First-principles data

CH₃ on Hf/N-terminated HfN(100) by rev-vdW-DF2 (remark: the program warned about an electronic state) → ΔE_ZPE,ads 0.1 eV, net Bader charge of the adsorbate -0.63 e, work function change upon adsorption at one adsorbate per 1.03 nm² 0.40 eV, top harmonic vibrational frequency of the adsorbed species 2943 cm^-1
β-Si₃N₄ (0001) facet functionalized with NH₂ at 6.0/nm² and NH at 6.0/nm², B atom (in BCl2; bonded to 2 Cl, and to N of the surface) of the adsorbed product of the step N-H* + BCl3 → N-BCl2* + HCl, surface coverage 0.67 nm⁻² by r2SCAN on r2SCAN+rVV10 geometries (remark: the product may have lower forms) → ground-state QTAIM charge of B 2.11 e
gaseous Ru(C6H6), name: (benzene)ruthenium by binary-encounter-Bethe (BEB) theory on Hartree-Fock orbitals with an ωB97M-V threshold (remark: not checked against measurements; Hartree-Fock's electronic state may differ from DFT's) → maximum total electron ionization cross section σ_max 20.5 Å², electron energy at the peak of the ionisation cross section 71 eV
clean Ru(0001), tetrakis(dimethylamido)titanium adsorbed on a full inhibitor layer of butanethiol (bound by BuSH → C4H9S* + ½ H2; 5.7 per nm²), 1.57 nm² periodic slab, gas held at 10 Pa by transition-state theory on rev-vdW-DF2//r2SCAN+rVV10 (remark: not checked against measurements; with estimated vibrations) → lg θeq for molecular adsorption at 250 °C, with no reactions considered -10.7
CO2 adsorbed on bare Co(0001), coverage 1.19 per nm², intact by r2SCAN+rVV10 → closest nonbonded contact between adsorbate O and surface Co 3.14 angstrom, largest adsorption-induced change in C-O bond length 0.002 angstrom
gas-phase protolysis CuCl + CH3CH(CH3)OH → Cu(CH3CH(CH3)O) + HCl by collision-limit rate theory on r2SCAN-D4//ωB97X-D3(BJ) (remark: the same calculation in ωB97M-V missed its lab check on rates; no saddle was found, and the real rate may be far lower; the pair may be trapped as a complex) → log10 k∞ at 100 °C (upper limit, k∞ in cm³ molecule⁻¹ s⁻¹) -24.7, log10 k∞ at 200 °C (upper limit, k∞ in cm³ molecule⁻¹ s⁻¹) -21.6, log10 k∞ at 300 °C (upper limit, k∞ in cm³ molecule⁻¹ s⁻¹) -19.6, log10 k∞ at 400 °C (upper limit, k∞ in cm³ molecule⁻¹ s⁻¹) -18.2
an isolated pair of neutral Ca and Pd atoms, lowest electronic state found, head-on collision, by centre-of-mass energy by scalar-relativistic LDA (remark: not checked against measurements) → distance of closest approach at 1 eV 1.658 angstrom, distance of closest approach at 3 eV 1.592 angstrom, distance of closest approach at 10 eV 1.453 angstrom, distance of closest approach at 30 eV 1.266 angstrom, distance of closest approach at 100 eV 1.022 angstrom, distance of closest approach at 300 eV 0.804 angstrom
the gas-phase ion-pair formation e⁻ + SnF4(CO) → SnF4⁻ + CO⁺ + e⁻ by r2SCAN-D4//ωB97X-D3(BJ) (remark: not checked against measurements) → thermochemical reaction threshold ΔE(0 K) 11.57 eV
unsupported (101) nanosheet comprising 6 cationic layers of t-HfO₂ (P42/nmc), indexed on a 3.6 × 3.6 × 5.2 Å cell, bare, doped with 1 Nb for Hf and 1 N for O per 45 Å² cell, dopants in the second cation layer by one-shot HSE06 on r2SCAN+rVV10 orbitals and geometries (remark: not checked against measurements; the doped film is only metastable; the k-mesh can miss a band edge) → ionization energy (IE) on the side nearer the dopant atoms 7.90 eV, ionisation energy of the far face 7.90 eV, electron affinity of the surface near the dopants 3.08 eV, χ (surface far from the dopants) 3.08 eV, calculated energy band gap (counting any surface states) 4.82 eV
δ-ZnCl2(100), ligand transfer Cl* + Al(CH3)3 → CH3* + AlCl(CH3)2, which hands CH3 to a top Zn atom (originally bonded to 4 Cl), 1.82 nm² cell by transition-state theory on HSE06-D3(BJ)//r2SCAN+rVV10 (remark: r2SCAN+rVV10 missed its lab check on barriers; the products lie above the transition state) → lg(r/s⁻¹) per free surface site at 150 °C, starting from the gas at a pressure of 1 Torr -0.7, lg(r/s⁻¹) per free surface site at 250 °C, starting from the gas at a pressure of 1 Torr -0.7, lg(r/s⁻¹) per free surface site at 350 °C, starting from the gas at a pressure of 1 Torr -0.7, log10 of the unimolecular rate constant in s⁻¹ at 150 °C, adsorbed state to transition state 5.2, log10 of the unimolecular rate constant in s⁻¹ at 250 °C, adsorbed state to transition state 6.4, log10 of the unimolecular rate constant in s⁻¹ at 350 °C, adsorbed state to transition state 7.1
formation of rearranged OAc⁺ from Co(OAc) by electron impact in the gas phase (other products: Co + 2e⁻) by ωB97M-V//ωB97X-D3(BJ) (remark: not checked against measurements) → thermochemical reaction threshold ΔE(0 K) 11.71 eV
elementary step SiBr₃Cl* + * → SiBr₂Cl* + Br* on Mo₃Si(110) with Si termination by rev-vdW-DF2 (remark: not checked against measurements) → reaction energy with each species adsorbed separately -1.58 eV
monoclinic HfO2 (space group P21/c), Ir on Hf's site, net spin 1 μB at charge -2 and 0 μB at charge -3 by HSE (remark: one charge is never the lowest (negative U); the host also self-traps holes; such values missed their lab check) → luminescence band width at 0 K for capture of a hole by the defect with charge -3 0.46 eV
HCl adsorbed on diamond(111), with one H on each top C atom, coverage 1.14 per nm², intact by r2SCAN+rVV10 → E_def,surf 0.00 eV, adsorbate contribution to the deformation energy 0.00 eV, interaction energy between the deformed adsorbate and the deformed surface -0.14 eV, nonlocal dispersion component of E_ads -0.09 eV, zero-point vibrational energy difference upon adsorption 0.01 eV, top harmonic vibrational wavenumber of the adsorbate 2873 cm^-1
MeCp overlayer on Rh(111), periodic surface cell of 1.01 square nanometres by rev-vdW-DF2 (remark: a forced packing, past saturation) → eΦ at an adsorbate coverage of 4.0 per nm² 3.48 eV, mean atoms-in-molecules (Bader) net charge per adsorbate at 4.0 per square nanometre -0.29 e
Ge (space group Fd-3m), Fe interstitial at the (111) intrinsic stacking fault, q = 0 by PBEsol on rescaled r2SCAN geometries (VASP) (remark: not checked against measurements) → defect–fault interaction energy at the energetically preferred fault site, negative if attractive -0.168 eV
breakup of surface-bound Ti(CH₃CH(CH₂)CH₃)I3 into TiI₃ and CH₃CH(CH₂)CH₃ adsorbates on aluminum-terminated gamma-TiAl(110) by rev-vdW-DF2 (remark: this method missed its lab check) → transition-state energy relative to the adsorbed reactant 0.36 eV
atomic F adsorbed on bare bixbyite In2O3(111), coverage of 0.56 nm⁻² by r2SCAN+rVV10 → shortest bond length between an F atom of the adsorbate and an In atom of the surface 2.22 angstrom
amorphous In-Ga-Zn oxide (In:Ga:Zn = 2:3:1), Ga atom (neighbours O at 1.85, 1.86, 1.89 and 2.07 Å; H at 1.84 Å; nearest metal Zn at 2.94 Å; 1.84 Å from the defect) at an O vacancy holding one H (charge 0; as H on metal; the missing O was bonded to 1 In and 2 Ga; nearest metals In at 1.8 Å, Ga at 1.9 Å, Ga at 2.4 Å, Zn at 2.8 Å and In at 3.0 Å) by HSE06 on r2SCAN geometries (remark: not checked against measurements; a learned potential made the glass; this method's Ga and In couplings were 30 to 70% too small in two measured radicals; the isotropic part lacks core polarization; this form is never the stable one in HSE06) → ⁶⁹Ga isotropic hyperfine coupling constant 181 MHz, principal value of A(⁶⁹Ga) with the smallest magnitude 161 MHz, ⁶⁹Ga hyperfine principal value (intermediate in magnitude) 165 MHz, principal ⁶⁹Ga HFCC (largest in magnitude) 215 MHz
zinc-blende BP (space group F-43m), Sb on P's site by HSE → shortest Sb–B bond length, q = 0 2.13 angstrom, Sb off-site displacement, q = 0 0.01 angstrom
Cl-passivated Si(001)-2×1, band of the Ge-Cl stretch of Cl bonded to Ge (one mode per cell) at the reacting site before the step H(g) + Cl* → HCl(g) (at a surface Ge atom next to Si), slab model with a cell area of 2.4 nm² by GGA-PBEsol → d_avg of the bonds involved in the stretching mode 2.167 angstrom
cubic GaAs, point defect F_As, uncharged, F shifted off its lattice site, akin to an interstitial next to a vacancy, 1E20 defects per cm³ by HSE06 (partly with r2SCAN force constants) + T-matrix and Boltzmann transport (remark: the same calculation in r2SCAN missed its lab check) → loss of lattice thermal conductivity (LTC) at 300 K 55 %, extra thermal resistivity at T = 300 K 27 m K/kW
gaseous Sb(vinyl)3 by PBE0-D3(BJ) → dipole moment 0.58 D, energy of the highest occupied molecular orbital -6.66 eV, calculated HOMO–LUMO gap 5.96 eV, E_ZPVE 329.6 kJ/mol, standard molar entropy at 298 K 421 J/(mol K), harmonic frequency of the mode with the highest IR intensity 555 cm^-1
removal of one hydrogen atom from an isolated MoH₄ molecule to leave MoH₃ by r2SCAN-D4//ωB97X-D3(BJ) (remark: not checked against measurements) → bond dissociation energy at 0 K 2.49 eV
quartz (SiO₂) (space group P3₂21), nearest-neighbor Vac_O–N_O pair, most stable geometry for each charge state by DD-r2SCAN (remark: not checked against measurements) → relaxation volume for q = -1, EF at the VBM -1.5 Å3, relaxation volume at charge -1, Fermi level at the bottom of the conduction band -22.2 Å3, sensitivity of the defect formation energy to biaxial tensile strain in the (001) plane, charge state -1, electron chemical potential at the VBM -8 meV/%, dE_f/dε for uniaxial stress ∥ [100] (ε > 0 in tension, q = -1, EF = E_VBM, min. over orientations) -27 meV/%, formation energy change per unit tensile strain under [100] uniaxial stress, highest value over orientations, q = -1, EF at the valence band maximum 28 meV/%
amorphous In-Zn-O with In:Zn = 5:1, In atom (bonded to 4 O; 3.94 Å from the defect) at an O vacancy holding one H (charge +1; as H on metal; the missing O was bonded to 4 In and 1 Zn; nearest metals Zn at 1.9 Å, In at 2.4 Å, In at 2.6 Å, In at 2.8 Å and In at 2.8 Å) by LAK on r2SCAN geometries (remark: such values missed their lab check, which had only other elements; a learned potential made the glass) → ¹¹⁵In quadrupolar coupling constant C_Q 311 MHz
O vacancy with added 2 H near the interface of SiO2 on the polar faces of 4H-SiC, 0.9 Å into the amorphous SiO₂ from interface 1, the Si face (0001) of 4H-SiC against SiO₂ by TASK (remark: one site in one model; shallow levels aren't counted; the passivant doesn't stay bonded at the defect) → q(EF = E_VBM), 4H-SiC 2 e, defect charge state with the Fermi level at the conduction band edge of 4H-SiC 0.00 e
the aqueous reaction CH3C(O)OOH + GeHF2(GeH3) → CH3COOH + GeHF2(OGeH3), undissociated molecules at 1 mol/L in pure water, no explicit solvent by PBE0-D3(BJ)/SMD//B3LYP-D4 (remark: checked against only a few measurements) → ΔrG(25 °C) -352.6 kJ/mol
ZrO₂ in space group Pca2₁ (No. 29), (111) film, -1% biaxial strain, single domain, axis 1 = long axis, axis 3 ∥ P (fluorite reference) by GGA-PBEsol (remark: not checked against measurements) → piezoelectric tensor element e33 -1.76 C m⁻², piezoelectric tensor element e31 -1.35 C m⁻², piezoelectric tensor element e32 -1.84 C m⁻², piezoelectric tensor element e15 -0.21 C m⁻², piezoelectric tensor element e24 0.78 C m⁻²
bare AlN(10-10), recoil ejection of N from the surface, kick 25° from the outward normal at a random open azimuth to the N atom, which has 3 N-Al bonds to the surface and is outermost, 0.93 nm² cell at 0 K by r2SCAN+rVV10 on r2SCAN geometries (remark: not checked against measurements) → E_removal (neutral N to infinite separation, unrelaxed) 9.05 eV
alpha-GaN, nearest-neighbor Vac_N–Li_Ga pair, most stable geometry for each charge state by HSE (remark: not checked against measurements) → formation enthalpy change ΔHf of the defect (q = +1, EF = E_VBM) at -1.5% hydrostatic volumetric strain 150 meV, formation enthalpy change ΔHf of the defect (q = +1, EF = E_VBM) at +1.5% hydrostatic volumetric strain -160 meV, E_form(ε_biax = -2%) − E_form(ε_biax = 0), (001) plane, q = +1, EF = EV 329 meV, E_form(ε_biax = +2%) − E_form(ε_biax = 0), (001) plane, q = +1, EF = EV -324 meV, ΔE_form (-1% strain, uniaxial stress ∥ [100], q = +1, EF at VBM, most stable orientation) 95 meV, ΔE_form (+1% strain, uniaxial stress ∥ [100], q = +1, EF at VBM, most stable orientation) -50 meV
Si-Ge bond breaking by NH₂O⁻(aq) in SiGe modeled as a SiH₂(GeH₃)-GeH₃ cluster, microsolvated by 3 extra waters, 1 mol/L etchant, associative route by r2SCAN-D4/SMD//B3LYP-D4 (remark: this method missed its lab check; the change with temperature is unreliable; ωB97M-V's barriers for Ge and SiGe are far above those from measured etch rates) → common logarithm of the transition-state theory (TST) rate per bond per second in 1 molar etchant at 80 °C 3.1